First-principles data

At the optPBE-vdW level, a rhenium-on-vanadium substitution (Re_V) in Co3V [Pm-3m, #221] (1/8 substitution) shows an electronic density of states near the Fermi level (within about 0.4 eV) of 0.961 states/eV per atom. According to DFT (PBEsol), AlGa2N2As [Pm, #6] has an electronic density of states near the Fermi level (within about 0.4 eV) of 0.095 states/eV per atom. At the DFT (LDA) level, Ru2Si [Pnma] shows an electronic density of states near the Fermi level (within about 0.4 eV) of 0.805 states/eV per atom. According to DFT (r2SCAN), SrLiAgAlSe4 [C2] has an electronic density of states near the Fermi level (within about 0.4 eV) of 0.323 states/eV per atom. According to DFT (r2SCAN), a zinc-on-indium substitution (Zn_In) (12-fold site) in In7Pt2Ca [Fmmm, #69] (1/21 substitution) has an electronic density of states near the Fermi level (within about 0.4 eV) of 0.361 states/eV per atom. According to DFT (PBEsol), a neutral Pd-on-Zn antisite (8-fold site) in HfPdZn4 [P4/mmm] (24-atom cell) has an electronic density of states near the Fermi level (within about 0.4 eV) of 0.462 states/eV per atom. At the hybrid DFT (HSE06) level, a neutral Cu vacancy (4-fold site) in CaCu2Al2 [I4/mmm] (30-atom cell) shows an electronic density of states near the Fermi level (within about 0.4 eV) of 0.381 states/eV per atom. According to MS1, a neutral Al vacancy (site 3 of 3) in ScCo4Al3 [P4/mmm] (32-atom cell) has an electronic density of states near the Fermi level (within about 0.4 eV) of 0.271 states/eV per atom. At the DFT (PBEsol) level, Mo2V3ZrGe4 [Amm2, #38] shows an electronic density of states near the Fermi level (within about 0.4 eV) of 0.825 states/eV per atom, an isotropic shear modulus μ (Hill approximation) of 91.17 GPa, a modulus of elasticity (Hill average) of 234.5 GPa, a maximum phonon frequency at Γ (simulation cell) of 325.4 cm-1, an excess enthalpy over a mechanical mixture of P4/mbm V2MoGe2 and P4/mbm Zr2MoGe2 of 46.64 meV per atom and a ν_VRH of 0.286. At the hybrid DFT (HSE06) level, Mg4Ca3Ge4 [C2/m, #12] shows an electronic density of states near the Fermi level (within about 0.4 eV) of 0.097 states/eV per atom. At the OFR2 level, IrRhCuSi [F-43m] shows an electronic density of states near the Fermi level (within about 0.4 eV) of 0.431 states/eV per atom. At the hybrid DFT (HSE06) level, a tin-on-iron substitution (Sn_Fe) (next to 8 Fe) in Fe11Si5 [Pm-3m, #221] (9.09% Sn substitution) shows an electronic density of states near the Fermi level (within about 0.4 eV) of 0.353 states/eV per atom, a spin polarisation in the vicinity of the Fermi level of -39.58 %, a total magnetization of the cell of 25.22 Bohr magnetons and a maximum local spin moment of 3.155 Bohr magnetons.